ThAg2 (P6/mmm) | r2SCAN | average DOS within approximately ±0.4 eV of the Fermi level: 0.632 states/eV per atom | polycrystalline shear modulus in the Voigt-Reuss-Hill approximation: 36.99 GPa | E_VRH: 97.58 GPa | second-order elastic constant C11: 160.6 GPa | second-order elastic constant C12: 74.94 GPa | second-order elastic constant C13: 59.70 GPa